Relaxed structures from a DFT study of the etch step (*Ge)GeHF2 + H2O(g) → *GeH + GeHF2(OH)(g) (H2O breaking the last Ge-Ge back bond) on Ge(111), with one H on each top Ge atom

They can include metastable forms, forms that only their symmetry keeps from distorting, and reference structures, such as a clean host or a free molecule. Many lattices were held, and may come from another functional. Learned potentials proposed many of the starting structures, and made any amorphous part.

A slab (2 F, 55 Ge and 18 H atoms), relaxed in r2SCAN+rVV10 with the first 27 atoms held:
75
Lattice="11.9997 0 0 -5.9999 10.3921 0 0 0 25" pbc="T T F"
H 0 0 6
H 4 0 6
H 8 0 6
H -2 3.464 6
H 2 3.464 6
H 6 3.464 6
H -4 6.928 6
H 0 6.928 6
H 4 6.928 6
Ge 0 0 7.541
Ge 4 0 7.541
Ge 8 0 7.541
Ge -2 3.464 7.541
Ge 2 3.464 7.541
Ge 6 3.464 7.541
Ge -4 6.928 7.541
Ge 0 6.928 7.541
Ge 4 6.928 7.541
Ge 0 2.309 8.358
Ge 4 2.309 8.358
Ge 8 2.309 8.358
Ge -2 5.773 8.358
Ge 2 5.773 8.358
Ge 6 5.773 8.358
Ge -4 9.237 8.358
Ge 0 9.237 8.358
Ge 4 9.237 8.358
Ge 0.001 2.31 10.797
Ge 4 2.307 10.795
Ge 7.999 2.31 10.797
Ge -2 5.773 10.798
Ge 2 5.771 10.798
Ge 6 5.771 10.798
Ge -3.998 9.239 10.794
Ge -0.003 9.238 10.794
Ge 4 9.239 10.796
Ge 2.001 1.154 11.619
Ge 6.001 1.153 11.617
Ge 10.001 1.155 11.617
Ge 0.001 4.618 11.62
Ge 4.001 4.614 11.618
Ge 8.001 4.618 11.621
Ge -1.999 8.081 11.618
Ge 1.998 8.083 11.607
Ge 6.004 8.083 11.606
Ge 1.976 8.095 14.049
Ge 6.028 8.096 14.047
Ge 2.008 1.162 14.061
Ge 5.997 1.161 14.059
Ge 10.002 1.158 14.059
Ge 0.006 4.616 14.066
Ge 4.003 4.599 14.065
Ge 7.998 4.617 14.067
Ge -1.998 8.081 14.06
Ge 0.007 0.008 14.842
Ge 8.001 0.008 14.843
Ge -1.996 3.465 14.847
Ge 4.004 6.941 14.768
Ge -1.996 10.389 14.845
Ge 2 3.463 14.869
Ge 6.007 3.461 14.87
Ge -3.991 6.923 14.856
Ge -0.002 6.922 14.856
H 2.006 3.44 16.413
H 6.007 3.437 16.413
H -1.992 3.457 16.397
H -3.996 6.938 16.403
H 0.01 6.935 16.404
H -5.994 10.381 16.393
H -1.992 10.389 16.395
H 2.007 10.382 16.394
Ge 4.024 6.829 17.183
F 5.41 5.858 17.623
F 2.679 5.817 17.655
H 4.019 7.999 18.174

A slab (2 F, 55 Ge and 18 H atoms), relaxed in r2SCAN+rVV10 with the first 27 atoms held:
75
Lattice="11.9997 0 0 -5.9999 10.3921 0 0 0 25" pbc="T T F"
H 0 0 6
H 4 0 6
H 8 0 6
H -2 3.464 6
H 2 3.464 6
H 6 3.464 6
H -4 6.928 6
H 0 6.928 6
H 4 6.928 6
Ge 0 0 7.541
Ge 4 0 7.541
Ge 8 0 7.541
Ge -2 3.464 7.541
Ge 2 3.464 7.541
Ge 6 3.464 7.541
Ge -4 6.928 7.541
Ge 0 6.928 7.541
Ge 4 6.928 7.541
Ge 0 2.309 8.358
Ge 4 2.309 8.358
Ge 8 2.309 8.358
Ge -2 5.773 8.358
Ge 2 5.773 8.358
Ge 6 5.773 8.358
Ge -4 9.237 8.358
Ge 0 9.237 8.358
Ge 4 9.237 8.358
Ge -0.007 2.307 10.799
Ge 3.996 2.303 10.793
Ge 7.999 2.305 10.798
Ge -2.003 5.773 10.797
Ge 1.993 5.771 10.798
Ge 6.002 5.77 10.796
Ge -3.998 9.241 10.792
Ge -0.004 9.237 10.795
Ge 3.996 9.235 10.798
Ge 9.998 1.15 11.627
Ge 1.996 1.155 11.616
Ge 6 1.152 11.616
Ge -0.004 4.616 11.621
Ge 3.999 4.613 11.6
Ge 8.001 4.614 11.617
Ge -2.001 8.082 11.615
Ge 1.995 8.081 11.616
Ge 6.004 8.082 11.602
Ge 4.002 4.584 14.04
Ge 6.025 8.096 14.043
Ge 6.007 1.142 14.06
Ge 9.998 1.148 14.074
Ge 2 1.152 14.058
Ge 0.001 4.619 14.066
Ge 8.009 4.614 14.06
Ge -1.992 8.083 14.057
Ge 1.983 8.087 14.064
Ge 4.002 -0.001 14.844
Ge 6.012 3.453 14.84
Ge -3.99 6.924 14.84
Ge 4.015 6.913 14.76
Ge 0.004 0.001 14.859
Ge -1.993 3.458 14.854
Ge 1.998 3.459 14.853
Ge -0.004 6.922 14.866
Ge 2.003 10.388 14.873
H -1.995 3.463 16.403
H 2.022 3.46 16.401
H 5.999 3.464 16.391
H -0.018 6.935 16.409
H 7.996 6.93 16.391
H -5.978 10.376 16.405
H -1.994 10.388 16.394
H 1.985 10.389 16.418
Ge 3.951 6.975 17.176
F 3.894 8.663 17.627
F 2.377 6.393 17.662
H 4.94 6.327 18.153

A slab (2 F, 55 Ge and 18 H atoms), relaxed in r2SCAN+rVV10 with the first 27 atoms held:
75
Lattice="11.9997 0 0 -5.9999 10.3921 0 0 0 25" pbc="T T F"
H 0 0 6
H 4 0 6
H 8 0 6
H -2 3.464 6
H 2 3.464 6
H 6 3.464 6
H -4 6.928 6
H 0 6.928 6
H 4 6.928 6
Ge 0 0 7.541
Ge 4 0 7.541
Ge 8 0 7.541
Ge -2 3.464 7.541
Ge 2 3.464 7.541
Ge 6 3.464 7.541
Ge -4 6.928 7.541
Ge 0 6.928 7.541
Ge 4 6.928 7.541
Ge 0 2.309 8.358
Ge 4 2.309 8.358
Ge 8 2.309 8.358
Ge -2 5.773 8.358
Ge 2 5.773 8.358
Ge 6 5.773 8.358
Ge -4 9.237 8.358
Ge 0 9.237 8.358
Ge 4 9.237 8.358
Ge 0.012 2.323 10.797
Ge 4.016 2.317 10.795
Ge 8.013 2.317 10.796
Ge -1.986 5.785 10.796
Ge 2.013 5.782 10.798
Ge 6.016 5.781 10.796
Ge 0.01 9.248 10.795
Ge 4.012 9.249 10.797
Ge -3.987 9.255 10.793
Ge 2.015 1.17 11.616
Ge 6.016 1.162 11.62
Ge 10.015 1.165 11.617
Ge 0.014 4.63 11.621
Ge 4.017 4.625 11.613
Ge 8.019 4.626 11.615
Ge -1.989 8.094 11.612
Ge 2.012 8.092 11.613
Ge 6.017 8.093 11.604
Ge 6.032 8.096 14.045
Ge 2.014 1.167 14.059
Ge 6.011 1.156 14.065
Ge 10.008 1.157 14.06
Ge 0.012 4.624 14.065
Ge 4.018 4.596 14.06
Ge 8.014 4.615 14.058
Ge -1.985 8.09 14.055
Ge 1.991 8.089 14.059
Ge 0.013 0.008 14.84
Ge 4.008 0.003 14.846
Ge -3.98 6.924 14.839
Ge 4.019 6.929 14.781
Ge 8.013 0 14.852
Ge -1.984 3.463 14.851
Ge 2.009 3.471 14.862
Ge 6.023 3.46 14.861
Ge 0.003 6.927 14.863
H 4.003 0.002 16.395
H -1.987 3.46 16.401
H 2.016 3.468 16.408
H 6.027 3.458 16.406
H -3.995 6.928 16.39
H -0.005 6.931 16.407
H -5.99 10.38 16.391
H 2.021 10.381 16.401
Ge 3.985 6.855 17.209
F 4.106 5.176 17.679
F 2.38 7.28 17.747
H 4.938 7.609 18.145

A slab (2 F, 55 Ge and 18 H atoms), relaxed in r2SCAN+rVV10 with the first 27 atoms held:
75
Lattice="11.9997 0 0 -5.9999 10.3921 0 0 0 27.5" pbc="T T F"
H 0 0 6
H 4 0 6
H 8 0 6
H -2 3.464 6
H 2 3.464 6
H 6 3.464 6
H -4 6.928 6
H 0 6.928 6
H 4 6.928 6
Ge 0 0 7.541
Ge 4 0 7.541
Ge 8 0 7.541
Ge -2 3.464 7.541
Ge 2 3.464 7.541
Ge 6 3.464 7.541
Ge -4 6.928 7.541
Ge 0 6.928 7.541
Ge 4 6.928 7.541
Ge 0 2.309 8.358
Ge 4 2.309 8.358
Ge 8 2.309 8.358
Ge -2 5.773 8.358
Ge 2 5.773 8.358
Ge 6 5.773 8.358
Ge -4 9.237 8.358
Ge 0 9.237 8.358
Ge 4 9.237 8.358
Ge 0.001 2.313 10.796
Ge 4 2.308 10.793
Ge 8 2.311 10.795
Ge -1.998 5.77 10.798
Ge 1.999 5.77 10.796
Ge 6.004 5.769 10.796
Ge -3.995 9.239 10.791
Ge -0.003 9.238 10.791
Ge 4 9.239 10.795
Ge 2.001 1.154 11.612
Ge 6.001 1.153 11.609
Ge 10.002 1.156 11.612
Ge 0.002 4.619 11.629
Ge 4.002 4.615 11.612
Ge 8.004 4.617 11.625
Ge -1.998 8.079 11.614
Ge 1.999 8.081 11.602
Ge 6.006 8.082 11.6
Ge 1.981 8.091 14.044
Ge 6.031 8.097 14.042
Ge 2.008 1.161 14.053
Ge 5.997 1.159 14.05
Ge 10.002 1.158 14.056
Ge 0.004 4.616 14.075
Ge 4.002 4.6 14.057
Ge 7.999 4.616 14.071
Ge -1.997 8.081 14.057
Ge 0.007 0.009 14.84
Ge 8 0.005 14.836
Ge 4.008 6.94 14.763
Ge -1.996 10.39 14.841
Ge -1.999 3.463 14.858
Ge 2.001 3.461 14.866
Ge 6.004 3.46 14.862
Ge -3.991 6.924 14.859
Ge -0.001 6.925 14.86
H 4.008 -0.001 16.39
H 2.014 3.435 16.41
H 5.999 3.433 16.406
H 10.004 3.451 16.407
H -3.997 6.941 16.406
H 0.011 6.944 16.407
H -5.992 10.382 16.391
H 2.003 10.38 16.387
Ge 4.032 6.828 17.177
F 5.417 5.861 17.626
F 2.686 5.819 17.65
H 4.021 8.003 18.161

A slab (2 F, 55 Ge, 20 H and 1 O atoms), relaxed in r2SCAN+rVV10 with the first 27 atoms held:
78
Lattice="11.9997 0 0 -5.9999 10.3921 0 0 0 27.5" pbc="T T F"
H 0 0 6
H 4 0 6
H 8 0 6
H -2 3.464 6
H 2 3.464 6
H 6 3.464 6
H -4 6.928 6
H 0 6.928 6
H 4 6.928 6
Ge 0 0 7.541
Ge 4 0 7.541
Ge 8 0 7.541
Ge -2 3.464 7.541
Ge 2 3.464 7.541
Ge 6 3.464 7.541
Ge -4 6.928 7.541
Ge 0 6.928 7.541
Ge 4 6.928 7.541
Ge 0 2.309 8.358
Ge 4 2.309 8.358
Ge 8 2.309 8.358
Ge -2 5.773 8.358
Ge 2 5.773 8.358
Ge 6 5.773 8.358
Ge -4 9.237 8.358
Ge 0 9.237 8.358
Ge 4 9.237 8.358
Ge 0.001 2.315 10.796
Ge 4.001 2.311 10.793
Ge 7.998 2.309 10.792
Ge -1.993 5.766 10.797
Ge 1.999 5.766 10.801
Ge 5.998 5.77 10.8
Ge -4 9.236 10.789
Ge 0 9.24 10.789
Ge 4.002 9.238 10.796
Ge 2.003 1.153 11.598
Ge 6.001 1.155 11.612
Ge 10.001 1.157 11.606
Ge 0.004 4.617 11.646
Ge 4.001 4.615 11.63
Ge 8.002 4.616 11.61
Ge -1.997 8.081 11.592
Ge 1.999 8.081 11.602
Ge 6.003 8.081 11.618
Ge 2.013 1.166 14.032
Ge 10 1.159 14.048
Ge -1.974 8.088 14.025
Ge 1.993 8.084 14.044
Ge 6.003 1.16 14.055
Ge 0.01 4.615 14.098
Ge 3.999 4.611 14.08
Ge 8.001 4.606 14.052
Ge 6.029 8.101 14.07
Ge 0.015 0.026 14.831
Ge 8.006 0 14.834
Ge -3.962 6.921 14.812
Ge 4.017 6.946 14.813
Ge -1.998 10.39 14.825
Ge 2.007 3.45 14.878
Ge 6.006 3.464 14.864
Ge 10.001 3.46 14.857
Ge 0.002 6.93 14.861
H 0.025 0.046 16.382
H 2.021 3.352 16.416
H 9.981 3.442 16.406
H 6.023 3.453 16.41
H -3.908 6.913 16.366
H -0.042 6.991 16.403
H -2.007 10.377 16.375
H 2.015 10.387 16.385
F 2.221 5.796 17.192
Ge 3.684 6.79 17.207
H 6.703 8.336 17.29
O 5.973 8.022 17.836
F 4.777 5.627 17.946
H 6.261 7.159 18.163
H 3.343 7.859 18.238

A slab (2 F, 55 Ge, 20 H and 1 O atoms), relaxed in r2SCAN+rVV10 with the first 27 atoms held:
78
Lattice="11.9997 0 0 -5.9999 10.3921 0 0 0 27.5" pbc="T T F"
H 0 0 6
H 4 0 6
H 8 0 6
H -2 3.464 6
H 2 3.464 6
H 6 3.464 6
H -4 6.928 6
H 0 6.928 6
H 4 6.928 6
Ge 0 0 7.541
Ge 4 0 7.541
Ge 8 0 7.541
Ge -2 3.464 7.541
Ge 2 3.464 7.541
Ge 6 3.464 7.541
Ge -4 6.928 7.541
Ge 0 6.928 7.541
Ge 4 6.928 7.541
Ge 0 2.309 8.358
Ge 4 2.309 8.358
Ge 8 2.309 8.358
Ge -2 5.773 8.358
Ge 2 5.773 8.358
Ge 6 5.773 8.358
Ge -4 9.237 8.358
Ge 0 9.237 8.358
Ge 4 9.237 8.358
Ge 0 2.312 10.795
Ge 3.998 2.311 10.793
Ge 7.998 2.31 10.793
Ge -1.997 5.769 10.796
Ge 1.998 5.77 10.803
Ge 5.997 5.769 10.795
Ge -4.001 9.237 10.787
Ge 0.003 9.235 10.797
Ge 3.994 9.235 10.797
Ge 2 1.151 11.604
Ge 5.998 1.154 11.606
Ge 10 1.155 11.605
Ge 0.001 4.617 11.634
Ge 3.999 4.615 11.626
Ge 8 4.617 11.612
Ge -2.001 8.082 11.601
Ge 1.999 8.078 11.635
Ge 6.002 8.082 11.597
Ge 2.002 1.154 14.042
Ge 5.995 1.155 14.048
Ge 10.006 1.157 14.046
Ge -2.001 8.083 14.039
Ge 6.01 8.085 14.034
Ge 0.006 4.614 14.084
Ge 3.998 4.608 14.073
Ge 8.003 4.615 14.055
Ge 2.002 8.077 14.089
Ge 8.003 0.011 14.829
Ge 6.008 3.46 14.848
Ge -3.996 6.927 14.832
Ge 4.026 6.925 14.825
Ge -5.995 10.389 14.83
Ge -2.001 10.387 14.832
Ge 2.002 3.449 14.862
Ge 10 3.46 14.853
Ge -0.014 6.927 14.853
H 8.006 0.051 16.382
H 2.012 3.387 16.404
H 9.99 3.445 16.403
H 6.013 3.453 16.399
H -4.001 6.937 16.382
H 4.114 6.942 16.367
H -0.088 6.952 16.401
H -1.991 10.377 16.384
H 6.005 10.378 16.381
F 2.01 5.684 17.571
H 2.06 8.384 17.55
Ge 2.213 7.172 18.432
O 3.754 7.134 19.248
F 0.953 7.088 19.608
H 3.832 6.392 19.857

A slab (2 F, 55 Ge, 20 H and 1 O atoms), relaxed in r2SCAN+rVV10 with the first 27 atoms held:
78
Lattice="11.9997 0 0 -5.9999 10.3921 0 0 0 27.5" pbc="T T F"
H 0 0 6
H 4 0 6
H 8 0 6
H -2 3.464 6
H 2 3.464 6
H 6 3.464 6
H -4 6.928 6
H 0 6.928 6
H 4 6.928 6
Ge 0 0 7.541
Ge 4 0 7.541
Ge 8 0 7.541
Ge -2 3.464 7.541
Ge 2 3.464 7.541
Ge 6 3.464 7.541
Ge -4 6.928 7.541
Ge 0 6.928 7.541
Ge 4 6.928 7.541
Ge 0 2.309 8.358
Ge 4 2.309 8.358
Ge 8 2.309 8.358
Ge -2 5.773 8.358
Ge 2 5.773 8.358
Ge 6 5.773 8.358
Ge -4 9.237 8.358
Ge 0 9.237 8.358
Ge 4 9.237 8.358
Ge -0.001 2.318 10.8
Ge 3.999 2.302 10.792
Ge 8 2.308 10.794
Ge -1.993 5.766 10.8
Ge 1.99 5.763 10.799
Ge 6.003 5.767 10.793
Ge -3.997 9.237 10.79
Ge -0.006 9.237 10.79
Ge 4.001 9.239 10.791
Ge 1.997 1.152 11.609
Ge 6 1.151 11.611
Ge 10.003 1.154 11.61
Ge 4.001 4.612 11.603
Ge 8.003 4.615 11.614
Ge -2.002 8.077 11.608
Ge 1.998 8.079 11.588
Ge 6.004 8.08 11.598
Ge 0 4.617 11.664
Ge 2.008 1.155 14.049
Ge 4.003 4.584 14.046
Ge -1.999 8.08 14.048
Ge 1.973 8.093 14.025
Ge 6.028 8.095 14.041
Ge 5.998 1.156 14.052
Ge 10.002 1.159 14.05
Ge 0.002 4.613 14.126
Ge 8.003 4.611 14.055
Ge 3.997 6.929 14.74
Ge 0.005 0.008 14.841
Ge 8.005 0.002 14.829
Ge -3.99 6.917 14.847
Ge -1.996 10.385 14.839
Ge 2.013 3.448 14.871
Ge 6.011 3.46 14.856
Ge 9.99 3.456 14.87
Ge -0.003 6.937 14.861
H 2.104 3.392 16.409
H 6.004 3.447 16.401
H 9.934 3.415 16.412
H -3.997 6.932 16.395
H 0.015 7.033 16.402
H -5.993 10.382 16.392
H -1.995 10.383 16.388
H 2.008 10.369 16.38
Ge 4.002 6.917 17.16
O 0.127 4.553 17.655
F 5.312 5.899 17.703
F 2.597 6.009 17.727
H 0.958 5.035 17.771
H 4.035 8.14 18.086
H -0.424 4.838 18.391

A slab (2 F, 55 Ge, 20 H and 1 O atoms), relaxed in r2SCAN+rVV10 with the first 27 atoms held:
78
Lattice="11.9997 0 0 -5.9999 10.3921 0 0 0 27.5" pbc="T T F"
H 0 0 6
H 4 0 6
H 8 0 6
H -2 3.464 6
H 2 3.464 6
H 6 3.464 6
H -4 6.928 6
H 0 6.928 6
H 4 6.928 6
Ge 0 0 7.541
Ge 4 0 7.541
Ge 8 0 7.541
Ge -2 3.464 7.541
Ge 2 3.464 7.541
Ge 6 3.464 7.541
Ge -4 6.928 7.541
Ge 0 6.928 7.541
Ge 4 6.928 7.541
Ge 0 2.309 8.358
Ge 4 2.309 8.358
Ge 8 2.309 8.358
Ge -2 5.773 8.358
Ge 2 5.773 8.358
Ge 6 5.773 8.358
Ge -4 9.237 8.358
Ge 0 9.237 8.358
Ge 4 9.237 8.358
Ge -0.003 2.309 10.793
Ge 4.002 2.312 10.792
Ge 7.999 2.309 10.792
Ge -2.001 5.772 10.793
Ge 2 5.778 10.802
Ge 6.001 5.782 10.798
Ge -4.002 9.235 10.786
Ge 0.008 9.233 10.799
Ge 4.002 9.234 10.801
Ge 2.003 1.151 11.588
Ge 6.002 1.153 11.608
Ge 9.999 1.153 11.611
Ge 0.001 4.618 11.617
Ge 4.004 4.622 11.617
Ge 7.999 4.618 11.61
Ge -2 8.083 11.598
Ge 2.007 8.08 11.644
Ge 6.005 8.087 11.63
Ge 1.994 1.12 14.018
Ge 6.007 1.144 14.048
Ge -2.014 8.083 14.036
Ge 10.002 1.148 14.051
Ge -0.009 4.611 14.063
Ge 4.009 4.604 14.067
Ge 8.002 4.624 14.052
Ge 2.006 8.082 14.102
Ge 6.004 8.087 14.079
Ge 1.999 3.425 14.793
Ge 6.016 3.451 14.842
Ge 9.992 3.453 14.845
Ge -0.019 6.932 14.827
Ge -1.998 10.389 14.826
Ge 0 0.006 14.859
Ge 8.005 0.006 14.865
Ge -3.996 6.926 14.858
Ge 4.014 6.908 14.868
H 8.002 0.032 16.41
H 0.035 0.085 16.397
H 1.993 3.333 16.352
H 6.018 3.453 16.393
H 9.996 3.456 16.395
H -3.957 6.911 16.403
H -0.104 6.959 16.382
H -2.011 10.387 16.375
H 1.851 4.933 17.152
Ge 4.232 7.111 17.284
F 5.656 8.163 17.369
H 1.369 6.363 17.49
O 2.118 5.76 17.576
F 3.036 8.252 17.855
H 4.57 6.081 18.353

A slab (2 F, 55 Ge, 20 H and 1 O atoms), relaxed in r2SCAN+rVV10 with the first 27 atoms held:
78
Lattice="11.9997 0 0 -5.9999 10.3921 0 0 0 27.5" pbc="T T F"
H 0 0 6
H 4 0 6
H 8 0 6
H -2 3.464 6
H 2 3.464 6
H 6 3.464 6
H -4 6.928 6
H 0 6.928 6
H 4 6.928 6
Ge 0 0 7.541
Ge 4 0 7.541
Ge 8 0 7.541
Ge -2 3.464 7.541
Ge 2 3.464 7.541
Ge 6 3.464 7.541
Ge -4 6.928 7.541
Ge 0 6.928 7.541
Ge 4 6.928 7.541
Ge 0 2.309 8.358
Ge 4 2.309 8.358
Ge 8 2.309 8.358
Ge -2 5.773 8.358
Ge 2 5.773 8.358
Ge 6 5.773 8.358
Ge -4 9.237 8.358
Ge 0 9.237 8.358
Ge 4 9.237 8.358
Ge -0.002 2.316 10.801
Ge 4 2.305 10.79
Ge 8.001 2.31 10.795
Ge -1.995 5.769 10.8
Ge 1.991 5.77 10.798
Ge 6.001 5.774 10.793
Ge -4 9.239 10.792
Ge -0.004 9.24 10.791
Ge 4.001 9.24 10.795
Ge 1.999 1.155 11.61
Ge 6.003 1.155 11.612
Ge 10.002 1.154 11.619
Ge 4 4.615 11.594
Ge 8 4.619 11.612
Ge -2 8.081 11.608
Ge 1.998 8.084 11.599
Ge 6.003 8.083 11.613
Ge 0 4.618 11.654
Ge 1.997 1.149 14.05
Ge 4 4.584 14.031
Ge -2.003 8.084 14.047
Ge 1.979 8.096 14.039
Ge 10.001 1.149 14.063
Ge 6.002 1.153 14.054
Ge 0.005 4.62 14.113
Ge 8.001 4.62 14.054
Ge 6.019 8.089 14.06
Ge 4 -0.001 14.836
Ge 6.007 3.461 14.847
Ge 3.992 6.913 14.756
Ge 0.001 0.001 14.858
Ge 8.002 0.002 14.855
Ge 2.011 3.448 14.861
Ge 9.991 3.456 14.854
Ge -3.99 6.922 14.858
Ge -0.005 6.941 14.858
H 0.019 0.001 16.404
H 2.089 3.425 16.403
H 9.932 3.429 16.401
H 5.992 3.464 16.395
H -3.973 6.927 16.404
H 0.013 6.999 16.403
H -1.997 10.386 16.386
H 1.995 10.378 16.402
Ge 4.016 6.918 17.173
F 5.553 6.271 17.7
F 4.104 8.583 17.699
O 0.094 4.592 17.816
H -0.845 4.752 17.95
H 2.974 6.262 18.089
H 0.477 4.642 18.697

A slab (2 F, 55 Ge, 20 H and 1 O atoms), relaxed in r2SCAN+rVV10 with the first 27 atoms held:
78
Lattice="11.9997 0 0 -5.9999 10.3921 0 0 0 27.5" pbc="T T F"
H 0 0 6
H 4 0 6
H 8 0 6
H -2 3.464 6
H 2 3.464 6
H 6 3.464 6
H -4 6.928 6
H 0 6.928 6
H 4 6.928 6
Ge 0 0 7.541
Ge 4 0 7.541
Ge 8 0 7.541
Ge -2 3.464 7.541
Ge 2 3.464 7.541
Ge 6 3.464 7.541
Ge -4 6.928 7.541
Ge 0 6.928 7.541
Ge 4 6.928 7.541
Ge 0 2.309 8.358
Ge 4 2.309 8.358
Ge 8 2.309 8.358
Ge -2 5.773 8.358
Ge 2 5.773 8.358
Ge 6 5.773 8.358
Ge -4 9.237 8.358
Ge 0 9.237 8.358
Ge 4 9.237 8.358
Ge 0.005 2.31 10.782
Ge 4.01 2.302 10.796
Ge 7.996 2.306 10.796
Ge -1.999 5.782 10.795
Ge 1.999 5.78 10.794
Ge 6.005 5.775 10.794
Ge -3.99 9.237 10.798
Ge -0.004 9.246 10.802
Ge 4.001 9.236 10.795
Ge 2.003 1.157 11.602
Ge 10.008 1.157 11.591
Ge 0.001 4.616 11.594
Ge 4.002 4.616 11.593
Ge 8.005 4.616 11.608
Ge -1.994 8.084 11.644
Ge 1.997 8.089 11.619
Ge 6.006 8.084 11.613
Ge 6.005 1.155 11.655
Ge 2.003 1.147 14.036
Ge 10.01 1.155 14.022
Ge -0.001 4.62 14.027
Ge 4.002 4.587 14.032
Ge 8.008 4.616 14.049
Ge 6.008 1.142 14.115
Ge -1.995 8.085 14.098
Ge 1.974 8.103 14.071
Ge 6.021 8.096 14.06
Ge 0.001 0.013 14.843
Ge -1.989 3.456 14.824
Ge 1.989 3.456 14.82
Ge 3.997 6.918 14.76
Ge 3.987 0.005 14.874
Ge 8.04 0.018 14.869
Ge 6.012 3.468 14.853
Ge 0.002 6.904 14.863
Ge 8.002 6.916 14.859
H 0.001 0.021 16.389
H 3.895 0.042 16.415
H 8.173 0.064 16.402
H -1.977 3.451 16.374
H 2 3.468 16.372
H 6.001 3.526 16.403
H 0.024 6.789 16.402
H 7.979 6.897 16.408
Ge 3.976 6.926 17.189
O 0.145 9.34 17.367
H 0.941 8.839 17.598
F 2.541 7.801 17.736
F 5.252 7.968 17.768
H -0.554 8.952 17.904
H 4.015 5.699 18.11
